Relaxed structures from a DFT study of O on P's site at the P core of the 30° Shockley partial in GaP (F-43m)

They can include metastable forms and reference structures, such as a clean host or a free molecule. Learned potentials proposed many of the starting structures, and made any amorphous part.

The defect in the dipole's cell (Ga288OP287, charge -1), relaxed in r2SCAN:
576
Lattice="20.6184 -18.908 0.9328 19.5518 18.908 -0.8187 0 0 15.4207" pbc="T T T"
P 12.015 9.045 -0.348
Ga 27.593 9.802 -0.258
P 16.536 5.907 -0.18
Ga 25.43 6.66 -0.189
P 18.739 9.037 -0.154
P 25.387 9.01 -0.186
Ga 14.259 9.825 -0.225
P 14.287 12.192 -0.197
Ga 23.282 3.523 -0.092
P 23.214 5.879 -0.141
Ga 18.766 6.68 -0.144
Ga 20.967 9.816 -0.145
P 20.967 12.175 -0.108
Ga 16.53 12.973 -0.122
Ga 23.19 12.957 -0.135
P 23.245 15.313 -0.067
Ga 14.641 0.422 0.026
P 16.601 15.335 -0.037
Ga 18.847 16.132 -0.011
P 12.504 -0.401 0.097
Ga 25.825 -2.748 0.223
P 30.429 -3.447 0.387
Ga 30.408 -5.834 0.478
P 7.98 -6.787 0.607
Ga 10.132 -5.907 0.595
Ga 5.927 -2.841 0.654
O 9.665 -4.083 0.823
Ga 32.699 -2.697 0.828
P 5.934 -0.452 0.841
Ga 3.793 0.405 0.941
P 39.652 -0.406 1.067
Ga 37.448 0.399 1.123
P 32.874 -0.351 1.232
P 4.075 2.759 1.159
Ga 6.351 3.512 1.222
P 6.393 5.884 1.319
Ga 33.164 3.616 1.444
P 33.195 5.967 1.478
Ga 8.642 6.656 1.494
P 9.264 -0.732 1.635
P 10.976 2.668 1.615
P 30.955 2.89 1.613
Ga 28.756 6.729 1.621
P 28.731 9.071 1.645
Ga 10.894 9.859 1.555
Ga 13.203 3.516 1.718
P 13.156 5.884 1.651
P 26.556 5.898 1.73
Ga 15.395 6.674 1.734
P 15.382 9.038 1.716
P 17.716 2.74 1.83
P 24.404 2.743 1.839
Ga 19.94 3.522 1.845
Ga 26.614 3.537 1.78
P 19.877 5.881 1.792
Ga 22.1 6.661 1.787
P 22.064 9.017 1.782
Ga 17.619 9.82 1.772
Ga 24.283 9.796 1.751
P 24.254 12.148 1.792
P 17.635 12.183 1.809
Ga 19.868 12.969 1.83
P 28.89 -0.389 1.883
Ga 24.533 0.385 1.933
P 19.932 15.33 1.909
Ga 22.168 16.123 1.888
P 13.384 -3.522 2.009
Ga 15.64 -2.767 2.041
P 15.635 -0.4 2.006
P 22.32 -0.406 1.964
Ga 11.322 0.333 1.972
Ga 17.848 0.381 1.975
P 18.016 -16.139 2.122
Ga 20.241 -15.345 2.09
P 20.224 -3.545 2.087
Ga 22.449 -2.763 2.098
P 20.298 -12.983 2.162
Ga 15.86 -12.171 2.22
Ga 22.531 -12.201 2.172
P 15.86 -9.816 2.237
P 22.549 -9.837 2.195
Ga 24.786 -9.058 2.24
Ga 18.081 -9.037 2.194
P 18.055 -6.68 2.169
P 24.777 -6.693 2.211
Ga 13.568 -5.863 2.221
Ga 20.279 -5.903 2.157
P 26.974 -3.537 2.192
Ga 29.207 -2.708 2.237
Ga 30.944 0.631 2.244
Ga 27.013 -5.899 2.283
Ga 9.113 -3.062 2.3
P 29.28 -9.868 2.387
Ga 11.391 -9.038 2.367
P 11.366 -6.68 2.412
P 31.534 -6.666 2.441
Ga 6.906 -5.984 2.546
P 6.886 -3.639 2.62
Ga 7.261 0.318 2.646
Ga 33.787 -5.908 2.653
P 33.845 -3.545 2.738
Ga 36.112 -2.773 2.831
P 2.744 -0.415 2.87
Ga 0.547 0.4 2.924
P 36.344 -0.413 3.033
Ga 34.15 0.37 3.129
P 7.515 2.665 3.136
P 34.25 2.762 3.328
Ga 32.09 6.741 3.425
Ga 9.783 3.431 3.468
P 9.775 5.826 3.452
P 29.857 6.019 3.548
P 12.014 9.042 3.509
Ga 29.888 3.697 3.554
Ga 12.011 6.66 3.554
Ga 14.256 9.828 3.632
Ga 27.623 9.829 3.592
P 14.344 2.736 3.69
P 27.728 2.756 3.7
Ga 16.581 3.523 3.738
P 16.523 5.885 3.677
P 23.225 5.884 3.712
Ga 18.755 6.667 3.712
Ga 25.443 6.676 3.663
P 18.733 9.028 3.703
P 25.408 9.031 3.666
Ga 20.961 9.812 3.714
P 14.278 12.197 3.662
Ga 16.522 12.974 3.739
Ga 23.186 12.961 3.735
Ga 27.802 0.374 3.826
P 21.07 2.738 3.781
Ga 23.285 3.525 3.761
P 20.964 12.174 3.753
P 16.583 15.336 3.829
P 23.232 15.326 3.812
P 18.995 -0.405 3.893
P 25.605 -0.407 3.899
Ga 14.469 0.383 3.913
Ga 21.202 0.38 3.881
Ga 18.826 16.131 3.852
P 21.34 -16.139 4.013
Ga 23.582 -15.348 4.022
P 23.584 -3.552 4.046
P 16.832 -3.54 3.977
Ga 12.417 -2.792 4.038
Ga 19.063 -2.764 3.983
P 12.234 -0.432 4.024
Ga 16.907 -15.342 4.066
P 16.96 -12.977 4.131
P 23.645 -12.986 4.103
Ga 19.183 -12.192 4.096
P 19.195 -9.83 4.118
Ga 21.424 -9.05 4.118
P 14.705 -6.672 4.134
P 21.405 -6.689 4.094
Ga 16.925 -5.895 4.089
Ga 23.638 -5.912 4.122
Ga 25.814 -2.757 4.085
Ga 25.89 -12.211 4.165
P 25.917 -9.84 4.181
Ga 14.741 -9.028 4.167
P 28.172 -6.668 4.237
P 30.446 -3.443 4.237
P 12.528 -9.822 4.262
Ga 28.16 -9.048 4.287
Ga 30.414 -5.832 4.331
P 10.21 -3.543 4.322
P 8.046 -6.73 4.449
Ga 10.251 -5.918 4.358
Ga 5.902 -2.799 4.586
Ga 32.739 -2.728 4.672
P 6.188 -0.436 4.653
Ga 31.013 0.627 4.726
Ga 3.947 0.389 4.76
P 39.588 -0.406 4.94
Ga 37.387 0.402 5.007
P 4.096 2.754 5.003
P 33.066 -0.406 5.078
Ga 6.36 3.51 5.056
P 6.4 5.884 5.158
Ga 33.186 3.62 5.279
P 33.203 5.969 5.334
Ga 8.646 6.656 5.341
P 30.991 2.872 5.431
Ga 10.894 9.862 5.409
P 10.943 2.666 5.496
P 13.148 5.873 5.511
Ga 28.752 6.736 5.499
P 28.737 9.077 5.507
Ga 13.191 3.502 5.587
Ga 26.605 3.541 5.616
P 19.883 5.885 5.645
P 26.553 5.901 5.585
Ga 15.39 6.666 5.589
Ga 22.107 6.666 5.639
P 15.379 9.032 5.57
P 22.074 9.023 5.636
Ga 17.617 9.815 5.627
Ga 24.295 9.803 5.605
P 24.283 12.157 5.645
P 29.067 -0.34 5.727
P 17.725 2.745 5.682
P 24.397 2.743 5.695
Ga 19.948 3.526 5.697
P 17.634 12.178 5.663
Ga 19.865 12.967 5.688
P 15.669 -0.408 5.81
P 22.297 -0.409 5.834
Ga 17.871 0.388 5.798
Ga 24.501 0.383 5.812
P 19.922 15.33 5.766
Ga 22.147 16.133 5.755
Ga 20.228 -15.341 5.948
P 20.206 -3.545 5.929
Ga 15.762 -2.769 5.925
Ga 22.435 -2.766 5.946
P 18 -16.136 5.982
P 20.291 -12.979 6.019
Ga 22.524 -12.193 6.028
Ga 18.079 -9.036 6.048
P 18.049 -6.678 6.021
Ga 20.275 -5.903 6.011
P 13.557 -3.566 5.968
P 26.996 -3.52 6.043
Ga 11.176 0.354 6.027
Ga 15.864 -12.167 6.071
P 15.857 -9.811 6.089
P 22.548 -9.831 6.05
Ga 24.787 -9.051 6.096
P 24.783 -6.685 6.065
Ga 13.608 -5.92 6.083
Ga 27.022 -5.887 6.136
Ga 29.235 -2.677 6.084
P 29.281 -9.868 6.239
Ga 11.414 -9.08 6.208
P 11.405 -6.739 6.219
P 31.531 -6.664 6.298
Ga 6.946 -5.979 6.402
Ga 9.15 -2.899 6.372
Ga 33.783 -5.905 6.519
P 6.944 -3.634 6.486
P 33.835 -3.54 6.618
Ga 36.1 -2.76 6.703
P 2.772 -0.403 6.667
Ga 0.57 0.403 6.735
Ga 7.087 0.396 6.7
P 36.275 -0.394 6.932
P 7.466 2.729 7.016
P 9.161 -0.606 7.062
Ga 34.063 0.433 7.054
P 34.235 2.802 7.2
Ga 9.761 3.457 7.342
P 9.767 5.844 7.31
Ga 32.088 6.734 7.288
Ga 29.894 3.596 7.388
P 29.873 5.953 7.394
Ga 12.009 6.666 7.41
P 12.014 9.046 7.363
Ga 27.621 9.83 7.449
P 14.373 2.741 7.543
P 27.711 2.773 7.545
P 16.533 5.897 7.531
Ga 25.44 6.672 7.521
P 25.41 9.028 7.521
Ga 14.259 9.826 7.487
P 14.286 12.193 7.515
Ga 27.88 0.42 7.619
P 21.069 2.741 7.639
Ga 16.596 3.539 7.591
Ga 23.286 3.528 7.618
P 23.222 5.886 7.569
Ga 18.764 6.675 7.566
P 18.738 9.034 7.558
Ga 20.967 9.815 7.568
P 20.97 12.175 7.606
Ga 16.529 12.974 7.593
Ga 23.194 12.957 7.588
P 25.666 -0.394 7.725
Ga 14.626 0.393 7.744
Ga 21.178 0.382 7.746
P 16.603 15.336 7.681
P 23.224 15.316 7.663
Ga 18.851 16.134 7.719
P 12.472 -0.443 7.833
P 18.964 -0.4 7.758
P 21.345 -16.138 7.859
Ga 16.905 -15.334 7.93
Ga 23.587 -15.347 7.868
P 21.407 -6.686 7.947
P 16.882 -3.542 7.868
P 23.591 -3.545 7.892
Ga 12.493 -2.813 7.926
Ga 19.096 -2.759 7.852
Ga 25.823 -2.749 7.929
P 16.956 -12.97 7.99
P 23.646 -12.985 7.95
Ga 19.181 -12.189 7.955
Ga 25.893 -12.218 8.013
P 19.193 -9.827 7.974
P 25.917 -9.845 8.033
Ga 14.743 -9.042 8.033
Ga 21.423 -9.047 7.974
P 14.719 -6.687 8.014
Ga 16.935 -5.9 7.954
Ga 23.641 -5.906 7.975
P 12.524 -9.823 8.136
Ga 28.159 -9.051 8.14
P 28.168 -6.671 8.092
P 30.429 -3.446 8.097
Ga 10.315 -6.055 8.186
Ga 30.408 -5.833 8.188
P 10.35 -3.743 8.161
P 8.069 -6.74 8.302
Ga 5.881 -2.797 8.441
Ga 32.699 -2.695 8.539
P 5.919 -0.418 8.556
Ga 3.772 0.417 8.655
P 39.653 -0.404 8.784
Ga 37.448 0.401 8.836
P 32.874 -0.348 8.943
P 4.065 2.769 8.869
Ga 6.336 3.535 8.934
P 6.388 5.9 9.028
Ga 33.163 3.624 9.164
P 33.191 5.978 9.209
Ga 8.641 6.661 9.204
P 9.228 -0.618 9.329
P 10.988 2.693 9.326
P 30.955 2.893 9.326
Ga 28.759 6.737 9.329
Ga 10.893 9.862 9.265
Ga 13.214 3.529 9.433
P 13.162 5.894 9.361
P 26.56 5.903 9.44
Ga 15.4 6.68 9.444
P 15.386 9.043 9.427
P 28.743 9.08 9.356
P 17.725 2.749 9.542
P 24.408 2.747 9.549
Ga 26.617 3.542 9.489
P 19.885 5.89 9.502
Ga 22.109 6.672 9.497
P 22.081 9.031 9.491
Ga 17.623 9.824 9.483
Ga 24.303 9.815 9.459
P 17.641 12.187 9.521
P 24.302 12.17 9.494
Ga 19.875 12.973 9.546
P 28.891 -0.388 9.593
Ga 24.536 0.388 9.642
Ga 19.948 3.531 9.555
P 19.954 15.334 9.636
Ga 22.2 16.123 9.641
P 15.651 -0.397 9.724
P 22.326 -0.404 9.673
Ga 11.314 0.365 9.701
Ga 17.859 0.392 9.687
P 18.014 -16.136 9.833
Ga 20.24 -15.343 9.803
P 20.239 -3.544 9.787
Ga 15.785 -2.756 9.8
Ga 22.459 -2.762 9.802
P 20.296 -12.98 9.873
Ga 15.858 -12.169 9.935
Ga 22.53 -12.199 9.884
P 22.547 -9.835 9.905
Ga 24.785 -9.057 9.95
Ga 18.08 -9.038 9.907
P 18.057 -6.681 9.884
P 24.775 -6.693 9.92
Ga 20.282 -5.902 9.868
P 13.59 -3.56 9.857
P 26.971 -3.536 9.9
Ga 29.205 -2.707 9.946
P 15.857 -9.815 9.956
Ga 13.609 -5.915 9.956
Ga 27.012 -5.898 9.992
Ga 30.944 0.634 9.955
P 29.279 -9.864 10.096
Ga 11.417 -9.061 10.096
P 11.404 -6.719 10.132
Ga 9.229 -2.906 10.054
P 31.533 -6.664 10.151
Ga 6.97 -5.96 10.25
P 7.006 -3.611 10.306
Ga 33.785 -5.907 10.364
P 33.843 -3.544 10.449
Ga 7.238 0.374 10.361
Ga 36.11 -2.772 10.545
P 2.751 -0.411 10.593
Ga 0.551 0.4 10.641
P 36.343 -0.412 10.746
Ga 34.15 0.371 10.841
P 7.507 2.702 10.846
P 34.251 2.764 11.043
Ga 9.784 3.445 11.18
P 9.776 5.837 11.161
Ga 32.084 6.77 11.161
P 12.015 9.047 11.218
Ga 29.889 3.705 11.265
P 29.857 6.029 11.26
Ga 12.013 6.667 11.264
Ga 14.258 9.832 11.342
Ga 27.632 9.852 11.302
P 14.352 2.742 11.399
P 27.73 2.761 11.41
Ga 16.587 3.531 11.449
P 16.529 5.893 11.387
P 23.232 5.893 11.422
Ga 18.762 6.675 11.422
Ga 25.449 6.687 11.373
P 18.743 9.037 11.411
P 25.419 9.043 11.375
Ga 20.973 9.823 11.422
P 14.279 12.2 11.371
Ga 16.523 12.975 11.449
Ga 23.218 12.976 11.441
Ga 27.803 0.377 11.536
P 21.078 2.747 11.491
Ga 23.292 3.533 11.471
P 20.989 12.186 11.458
P 16.585 15.337 11.539
P 23.349 15.336 11.534
P 19.01 -0.398 11.603
P 25.607 -0.404 11.61
Ga 14.464 0.387 11.625
Ga 21.213 0.389 11.591
Ga 18.829 16.13 11.564
P 21.341 -16.138 11.724
Ga 23.582 -15.347 11.739
P 16.922 -3.541 11.719
Ga 19.126 -2.757 11.706
P 12.231 -0.429 11.738
Ga 16.907 -15.341 11.779
P 16.96 -12.976 11.845
P 23.645 -12.984 11.816
Ga 19.184 -12.191 11.809
P 19.195 -9.829 11.831
Ga 21.424 -9.049 11.83
P 21.407 -6.688 11.806
Ga 16.937 -5.897 11.814
Ga 23.639 -5.91 11.833
P 23.585 -3.55 11.758
Ga 12.456 -2.802 11.772
Ga 25.815 -2.756 11.796
Ga 25.889 -12.208 11.881
P 25.917 -9.838 11.893
Ga 14.744 -9.029 11.896
P 14.716 -6.679 11.885
P 28.17 -6.667 11.947
P 30.442 -3.442 11.947
P 12.518 -9.784 12.026
Ga 28.16 -9.047 11.998
Ga 10.265 -5.859 12.043
Ga 30.412 -5.831 12.041
P 10.254 -3.502 12.081
P 8.069 -6.711 12.165
Ga 6.087 -2.825 12.358
Ga 32.734 -2.728 12.382
P 6.219 -0.441 12.369
Ga 31.012 0.63 12.437
Ga 3.974 0.38 12.48
P 39.59 -0.407 12.654
Ga 37.389 0.402 12.719
P 4.104 2.749 12.715
P 33.063 -0.407 12.788
Ga 6.364 3.511 12.781
P 6.401 5.885 12.874
Ga 33.185 3.623 12.992
P 30.991 2.875 13.141
P 33.204 5.973 13.052
Ga 8.647 6.658 13.054
Ga 10.894 9.863 13.12
P 10.941 2.677 13.198
P 13.15 5.88 13.219
Ga 28.757 6.754 13.209
P 28.736 9.099 13.223
Ga 13.191 3.509 13.292
Ga 26.609 3.549 13.326
P 26.558 5.911 13.296
Ga 15.392 6.672 13.298
Ga 22.111 6.674 13.349
P 15.382 9.037 13.278
P 22.082 9.032 13.345
Ga 17.621 9.819 13.335
Ga 24.304 9.817 13.313
P 29.066 -0.339 13.438
P 24.401 2.748 13.405
P 17.734 2.756 13.392
Ga 19.954 3.535 13.407
P 19.888 5.893 13.355
P 17.641 12.181 13.37
P 24.301 12.172 13.351
Ga 19.874 12.97 13.39
Ga 22.181 16.123 13.444
P 15.685 -0.39 13.516
P 22.301 -0.406 13.545
Ga 17.881 0.4 13.503
Ga 24.504 0.388 13.523
P 19.943 15.331 13.465
Ga 15.811 -2.748 13.631
P 18.003 -16.136 13.693
Ga 20.231 -15.342 13.661
P 20.294 -12.98 13.73
Ga 22.527 -12.194 13.742
P 18.057 -6.679 13.743
Ga 20.281 -5.901 13.727
P 13.636 -3.532 13.666
P 20.224 -3.543 13.662
Ga 22.448 -2.764 13.668
Ga 15.866 -12.166 13.788
P 15.861 -9.812 13.812
P 22.55 -9.831 13.762
Ga 24.788 -9.051 13.809
Ga 18.082 -9.036 13.764
P 24.784 -6.685 13.777
Ga 13.588 -5.87 13.812
Ga 27.023 -5.886 13.848
P 26.995 -3.519 13.755
Ga 29.234 -2.676 13.796
Ga 11.168 0.374 13.758
P 29.282 -9.867 13.95
Ga 11.385 -8.959 13.963
P 31.531 -6.663 14.008
P 11.334 -6.576 14.017
Ga 6.957 -5.92 14.115
Ga 33.782 -5.905 14.228
P 7.237 -3.604 14.244
P 33.831 -3.541 14.326
Ga 36.095 -2.762 14.409
P 2.783 -0.41 14.376
Ga 7.133 0.349 14.421
Ga 0.58 0.4 14.444
Ga 9.772 -3.017 14.521
P 36.274 -0.397 14.641
P 7.481 2.701 14.726
P 9.198 -0.679 14.815
Ga 34.063 0.429 14.762
P 34.238 2.795 14.906
P 9.768 5.842 15.022
Ga 32.081 6.752 14.994
Ga 9.761 3.454 15.051
Ga 29.894 3.599 15.098
P 29.871 5.957 15.103
Ga 12.009 6.665 15.12
P 14.381 2.764 15.247
Ga 27.88 0.422 15.33
P 21.066 2.738 15.349
P 27.711 2.775 15.255
Ga 16.601 3.552 15.299
Ga 12.208 -2.765 15.372
P 25.666 -0.393 15.437
P 18.961 -0.4 15.468
Ga 21.174 0.38 15.456
P 21.351 -16.141 15.569
Ga 23.594 -15.354 15.58
Ga 16.906 -15.338 15.64
P 16.868 -3.537 15.593
P 23.594 -3.544 15.613
Ga 19.085 -2.757 15.577
P 16.961 -12.974 15.701
P 23.65 -12.99 15.662
Ga 19.184 -12.191 15.666
Ga 25.897 -12.222 15.729
P 19.199 -9.829 15.686
P 25.919 -9.848 15.747
Ga 14.738 -9.026 15.747
Ga 21.427 -9.047 15.686
P 14.704 -6.672 15.727
P 21.411 -6.686 15.661
Ga 16.924 -5.894 15.664
Ga 23.644 -5.905 15.688
P 12.514 -9.795 15.843
P 28.168 -6.672 15.803
Ga 28.16 -9.052 15.852
